With PBE, we obtain for ordered Ta<sub>0.5</sub>Nb<sub>0.5</sub>N (Pmm2) (biaxially strained by -1% in the (010) plane ({11-20} in parent hexagonal indices)) a density of states within about 0.4 eV of the Fermi level of 0.092 states/eV per atom.

With PBE, we obtain for Ta2Nb3WC6 (C2/m) a density of states within about 0.4 eV of the Fermi level of 0.359 states/eV per atom.

With PBE, we obtain for the neutral Ag vacancy in CaAg (Cmcm) (24-atom supercell) a density of states within about 0.4 eV of the Fermi level of 0.586 states/eV per atom.

With PBE, we obtain for Bi substituting for Se (site 2 of 3) in Pt<sub>3</sub>SSe<sub>5</sub> (R3) (20% Bi substitution) a density of states within about 0.4 eV of the Fermi level of 0.301 states/eV per atom.

Calculations on Hf substituting for Ca in CaPd2Ge2 (I4/mmm) (1 in 5) with PBEsol yield a density of states within about 0.4 eV of the Fermi level of 0.525 states/eV per atom.

With PBEsol, we obtain for the neutral Ga vacancy in Hf<sub>5</sub>Ga<sub>3</sub> (P6<sub>3</sub>/mcm) (32-atom supercell) a density of states within about 0.4 eV of the Fermi level of 0.789 states/eV per atom.

Calculations on a sheet of ZrTaSnSe5S with PBE yield a density of states within about 0.4 eV of the Fermi level of 0.285 states/eV per atom and an energy of mixing from ZrTaSnS6 and ZrTaSnSe6 as such sheets of 1.004 meV/atom.

Calculations on Pt<sub>2</sub>Pd<sub>2</sub>Te<sub>7</sub>S (P3m1) (long dopant–dopant distance) with PBEsol yield a density of states within about 0.4 eV of the Fermi level of 0.437 states/eV per atom and an interaction energy of the pair (negative for attraction) of -0.114 eV.

With PBEsol, we obtain for Ru substituting for Co in CoAl (R-3m) (1 in every 16 substituted) a density of states within about 0.4 eV of the Fermi level of 0.933 states/eV per atom, a spin polarisation near the Fermi level of -21.84 % and a largest spin moment on one atom of 0.637 μB.

Calculations on Ni substituting for Ir (site 1 of 2) in ZrMoIr2Si2 (Pmn21) (1 in 8) with LDA yield a density of states within about 0.4 eV of the Fermi level of 0.532 states/eV per atom.

Calculations on a neutral Pd antisite on the Si site (site 2 of 2) in Pd<sub>2</sub>Si (P31m) (27-atom supercell) with LDA yield a density of states within about 0.4 eV of the Fermi level of 0.389 states/eV per atom.

Calculations on WMoIrCoCu<sub>4</sub> (Amm2) with MS2 yield a density of states within about 0.4 eV of the Fermi level of 0.861 states/eV per atom.